First-principles data

compound & space group & functional & ΔE$_{f}$ [eV per atom] & expt. \\
\hline
Na2H2P2O7·6H2O & C2/c & r2SCAN+rVV10 & -1.52 & Na2H2P2O7(H2O)6 (phase not stated): formation enthalpy = -1085.5 kcal/mol (298 K) \\
BaPdZn$_{2}$ & R$\bar{3}$m & r2SCAN & -0.46 & - \\
CrNiPd$_{4}$ & C2/m & r2SCAN & -0.06 & - \\
NaPb$_{2}$InI$_{6}$ & R3 & r2SCAN+rVV10 & -0.79 & - \\
LiLuIn$_{2}$F$_{6}$ & Fm$\bar{3}$m & r2SCAN & -3.01 & - \\
C$_{9}$H$_{8}$N$_{12}$O$_{8}$ & P$\bar{1}$ & r2SCAN+rVV10 & -0.04 & - \\
C$_{13}$H$_{14}$N$_{2}$O$_{2}$S & P2$_{1}$ & r2SCAN+rVV10 & -0.10 & - \\
Tl$_{2}$CuAsCl$_{6}$ & Fm$\bar{3}$m & r2SCAN & -0.91 & - \\
CsAuNpS$_{3}$ & Cmcm & r2SCAN+rVV10 & -1.42 & - \\
Pd2V2O7 & C2/c & r2SCAN & -1.74 & - \\
V3Zn2C & P4132 & r2SCAN & -0.34 & - \\
YPd$_{7}$Te$_{2}$ & I4/mmm & r2SCAN & -0.52 & - \\
KSnCl$_{3}$ & Pnma & r2SCAN+rVV10 & -1.67 & - \\
VOF & Pnma & r2SCAN+U & -2.81 & - \\
Sr$_{4}$BiAt$_{5}$ & C2/m & r2SCAN+rVV10 & -1.56 & - \\
Sc$_{4}$ZrAl$_{5}$ & P4/mmm & r2SCAN & -0.45 & - \\